* Cd2ZnTe3 (space group P3m1, No. 156), -3.6% biaxial strain in the (0001) plane: PBEsol volume 31 Å^3/atom
* Pb3GeS4 (space group P4/mmm, No. 123): r²SCAN harmonic mean of the directional hole effective masses 0.133 m_0
* rock-salt ZrN, +1.5% biaxial strain in the (001) plane, other dimensions held: PET-MAD-S 1.6 (machine-learned potential) softest optical mode frequency at q = 0 (negative if unstable) 435.9 1/cm
* CaZrPt6B (space group P4mm, No. 99): PET-OMat-S (machine-learned potential) formation energy -0.8 eV atom⁻¹
* Ge2SbAuTe5 (space group P3m1, No. 156), -2% biaxial strain in the (0001) plane: rev-vdW-DF2 density of states N(E) averaged over approximately EF ± 0.2 eV 0.624 states/eV per atom, energy relative to the unstrained structure 4.446 meV/atom, avg. in-plane stress (+ = tension) -1.163 GPa
* HgZnSn2O6 (space group R3, No. 146), -1.2% biaxial strain in the (0001) plane: optB88-vdW volume 13 Å^3/atom
* PbSnO2, sheet, +0.75% uniaxial strain along a shortest lattice vector: revPBE energy relative to the unstrained structure -0.004 meV/atom, uniaxial stress (tension positive) -0.002 N/m
* Ba2TiSnO6 (space group P4/mmm, No. 123), -1% biaxial strain in the (001) plane: PBE energy relative to the unstrained structure 2.752 meV/atom, avg. in-plane stress (+ = tension) -3.106 GPa
* NiCo2PtAl2 (space group P-4m2, No. 115): PBEsol ρ 7.787 g/cm3, mean nearest-neighbour (NN) spacing 2.413 Å, unit-cell parameter a 4.181 Å, unit cell dimension c 10.38 Å, mean Pt-site bond distance (CN = 10) 2.497 Å
* HfSi5N8 (space group R-3m, No. 166): PBEsol harmonic mean of the directional hole effective masses 0.601 m_0, Hill shear modulus 189.9 GPa, isotropic Young's modulus in the Voigt–Reuss–Hill (VRH) scheme 460.3 GPa, elastic constant C11 556.0 GPa, elastic constant C12 143.4 GPa
* Nb3Cr8Al (space group R3m, No. 160): PBE unit-cell parameter a 4.877 Å, unit cell dimension c 23.89 Å
* MnFe3 (space group P4/mmm, No. 123): revPBE density of states N(E) averaged over approximately EF ± 0.2 eV 0.940 states/eV per atom, average band velocity magnitude at EF 2.580 10⁵ m/s, spin polarisation of the electronic states near the Fermi level 42.48 %, highest spin magnetic moment among all atomic sites 2.343 μ_B
* Tl8SeS4Te3 (space group Cmm2, No. 35): PET-OMat-S (machine-learned potential) (remark: without LO-TO splitting) maximum zone-center phonon frequency (no LO-TO splitting) 260 1/cm
* LiGaSe2 (space group Pmn21): PBE energy per atom referenced to the I-42d atomic arrangement 76.03 meV/atom
* SiCl3 (space group C2/m), +2.25% shear strain between [010] and [100]: rev-vdW-DF2 softest optical mode frequency at q = 0 (negative if unstable) 27.28 1/cm
* SnPt2S6 (space group P-31m, No. 162): SevenNet-l3i5+D3(BJ) (machine-learned potential) bulk modulus B 42 GPa